{"formula": "ferroelectric orthorhombic (Pca2_1) Hf0.5Zr0.5O2(001) sandwiched between RuAl(110) electrodes under short-circuit conditions", "case": "8 cation planes thick, ordered alloy, CsCl-type RuAl strained to fit the film, abrupt single-domain model, polarization counted from cubic fluorite, with 1/2 H added for each outermost cation at its top interface, polarized toward the top interface, at the interface that the polarization points toward", "xc": "r2SCAN+rVV10", "remark": "not checked against measurements", "distance along the interface normal from the film's last cations to the 1st electrode layer [Å]": 2.51, "out-of-plane buckling of the electrode's atomic layer adjacent to the film [Å]": 0.49, "net charge of the nearer electrode half by Bader partitioning, normalised to interface area [e/nm²]": 1.07, "average atoms-in-molecules (AIM) charge q(H) of the film's outermost hydrogen [e]": -0.46, "average atoms-in-molecules (AIM) charge q(O) of the film's outermost oxygen [e]": -1.32, "greatest out-of-plane protrusion of the film's H atoms past its interfacial cation layer [Å]": 1.22}
{"formula": "CoAl", "sg": "Pm-3m, no. 221", "case": "interstitial phosphorus (P_{i}) diffusion, P2 atmosphere at 1 bar, treated as a dilute solid solution with no compound precipitation", "xc": "RPBE + harmonic transition-state theory on rescaled r2SCAN geometries and vibrations", "remark": "not checked against measurements; run without spin, though r2SCAN would give the crystal moments; the small cell strains the interstitial, raising its energy; the small cell strains the saddle, raising its energy", "log10 permeability in atoms/(m·s) at 100 °C": -47.6, "log10 permeability in atoms/(m·s) at 400 °C": -18.6, "log10 permeability in atoms/(m·s) at 800 °C": -5.2}
{"formula": "one H sitting in an O vacancy of amorphous In-Ge oxide having In:Ge = 5:1", "case": "site-averaged value", "xc": "HSE06 hybrid DFT", "remark": "a learned potential made the glass; not checked against measurements; in r2SCAN it would probably ionise first at some sites", "lowest barrier for a single H hop between metal atoms, charge state +1 [eV]": 1.39, "min. single-hop energy barrier for hydroxyl formation from H bound to metal, charge state +1 [eV]": 1.07}
{"formula": "monoclinic HfO2", "sg": "P21/c, no. 14", "case": "arsenic interstitial (As_{i}), q = +3, n_def = 1 × 10²⁰ cm⁻³, no scattering by free carriers", "xc": "PBEsol (partly with r2SCAN force constants) + T-matrix and Boltzmann transport", "remark": "the same calculation in r2SCAN missed its lab check on dopants that give free carriers; the defect's scattering is probably a little low; the host's anharmonic force constants fit less well than usual", "defect contribution to the mean phonon scattering rate at 1.5 THz [ns⁻¹]": 8.5, "defect contribution to the mean phonon scattering rate at 2 THz [ns⁻¹]": 36, "defect contribution to the mean phonon scattering rate at 3 THz [ns⁻¹]": 130, "defect contribution to the mean phonon scattering rate at 4 THz [ns⁻¹]": 140, "defect contribution to the mean phonon scattering rate at 6 THz [ns⁻¹]": 150, "defect contribution to the mean phonon scattering rate at 8 THz [ns⁻¹]": 190}
{"formula": "α-cristobalite SiO2(101) with 4.9 Q³ silanols/nm²", "case": "In atom (in CH2In; bonded to C, and to 2 O of the surface) of the adsorbed product of the step O-InMe2* → O-In(CH2)* + CH4 (earlier: InMe3 binds at O-H and loses Me as CH4), adsorbate coverage of 0.61 per nm²", "xc": "r2SCAN ΔSCF on r2SCAN+rVV10 geometries", "remark": "not checked against measurements; the product may have lower forms", "XPS chemical shift of In 3d5/2 referenced to In bound to 3 C in gaseous In(CH3)3 [eV]": 0.44, "initial-state contribution to the In 3d5/2 core-level shift relative to In bonded to 3 C in gaseous InMe3 [eV]": 1.12, "final-state relaxation contribution to the In 3d5/2 XPS shift relative to In bonded to 3 C in the gas-phase InMe3 molecule [eV]": -0.68}
{"formula": "an intermediate of the gas-phase ligand exchange Sc(Me-amd)3 + BH3 → ScH(Me-amd)2 + BH2N(C(CH3)(NCH3))(CH3)", "case": "singlet, with both the old and the new bonds; Me-amd: N,N'-dimethylacetamidinate", "xc": "PW6B95-D3(BJ)//ωB97X-D3(BJ)", "remark": "not checked against measurements", "relative enthalpy at 298 K (vs. separated reactants) [kJ mol⁻¹]": -199.8}
{"formula": "h-BN", "case": "vacancy–silicon complex (v_{N}–Si_{B}), at the measured lattice, charge -1, spin 1/2, about C2 symmetry, nucleus: B with 3 N at 1.43 to 1.47 Å, 3.02 Å from the atom with the most spin, mean of 2 alike", "xc": "PBEsol on HSE06 geometries", "isotropic hyperfine parameter a for ¹¹B [MHz]": 3.12, "¹¹B anisotropic hyperfine constant b (A∥ = a + 2b) [MHz]": 0.60, "nuclear quadrupole coupling constant of ¹¹B [MHz]": 3.32, "Voronoi spin population of the atom [electrons]": 0.005}
{"formula": "Si0.5Ge0.5(100)-(2×1), with one Cl on each dimer atom", "case": "one impact of a neutral 35 eV Ar atom, incident along the normal, aimed at a point 0.1 Å from the highest Si atom, on a line that passes 0.64 Å from Cl 1.9 Å above the top and 0.10 Å from Si at the top, slab at 0 K, depths below the host's highest atom, negative above it", "xc": "r2SCAN molecular dynamics", "remark": "one trajectory, not a mean", "kinetic energy of the substrate at t = 437.3 fs [eV]": 7.68}
{"formula": "lone Si ad-atom on W(100)", "xc": "r2SCAN+rVV10", "remark": "this method missed its lab check on barriers; the slab's magnetism may be an artefact", "Ea for hopping along the fast-diffusion direction [eV]": 2.130, "hopping diffusion barrier E_hop along the next-easiest direction after the easiest [eV]": 2.231, "adatom–surface atom exchange barrier, Eex [eV]": 2.442}
{"formula": "the reaction BH* → B* + H* on Ir(100)", "xc": "rev-vdW-DF2", "remark": "this method missed its lab check; the saddle is mainly another motion than the bond's breaking", "activation energy from the adsorbed reactant [eV]": 0.22}
{"formula": "a-In-Zn-O (cation ratio In:Zn = 1:2)", "case": "Zn atom (bonded to 4 O; to 5 O without the defect; 3.47 Å from the defect) at interstitial H (charge -1; as a hydroxyl; nearest metals Zn at 2.2 Å, Zn at 2.2 Å, Zn at 2.6 Å, In at 2.7 Å and In at 2.9 Å)", "xc": "r2SCAN meta-GGA", "remark": "such values missed their lab check; a learned potential made the glass; it may ionize in a larger cell; metals trap two of the electrons, and in HSE06 such forms are almost never as stable as charge +1", "⁶⁷Zn NMR quadrupolar coupling parameter C_Q [MHz]": 15.0, "EFG tensor asymmetry": 0.47}
{"formula": "a-In-Ga-O (cation ratio In:Ga = 2:1)", "case": "Ga atom (bonded to 5 O at 1.91 to 2.01 Å), no defects, quench #7", "xc": "r2SCAN meta-GGA", "remark": "such values missed their lab check; a learned potential made the glass", "nuclear quadrupole coupling constant C_Q of ⁷¹Ga [MHz]": 24.1, "EFG tensor asymmetry": 0.27}
{"formula": "pristine Ti(0001)", "case": "F atom (in C5HF4O2; bonded to C; one of 4 alike) of reacted hexafluoroacetylacetone (enol) (split into C5HF4O2 (on Ti), 2 × F (on Ti) and H (on Ti)), adsorbate coverage of 0.84 per nm²", "xc": "RPBE ΔSCF on r2SCAN+rVV10 geometries", "remark": "not checked against measurements; other products may be lower", "core-level F 1s binding-energy shift (relative to F bonded to C in gaseous Hhfac, a mean over 6 such atoms, after adding the adsorbate-free surface's work function) [eV]": -2.06}
{"formula": "GeS2 glass", "case": "reaction S-S + H2 → S-H + H-S of one molecule with one S-S bond, at one 2.05 Å bond picked for a low transition state and as typical, with the attacked S bonded to 1 S and 1 Ge, and the leaving S to 1 S and 1 Ge at an angle of 100° to the bond, before the molecule comes", "xc": "r2SCAN+rVV10", "remark": "a learned potential made the glass", "attacked-S Bader charge [e]": -0.31, "net Bader charge on the departing S [e]": -0.32}
{"formula": "TaC", "sg": "Fm-3m, no. 225", "case": "unsupported 1.11-nm-thick nanosheet with (110) faces, made, 7-atomic-layer-thick film", "xc": "RPBE on rescaled r2SCAN geometries", "DOS at EF [states/(eV atom)]": 0.387}
{"formula": "Al-site-doped AlP (F-43m) with 3.8×10²⁰ Si atoms per cm³ (1.56% of that sublattice)", "case": "periodic charge-neutral doping, pristine r2SCAN lattice constants, SOC not included", "xc": "TASK on r2SCAN geometries", "remark": "not checked against measurements", "EF relative to the CB edge (undoped host, rigid bands, equal number of added electrons) [eV]": 0.245, "density of states at the Fermi energy for a rigid-band model of the pristine host with equal electron density [per eV per cm³]": 2.5e+21}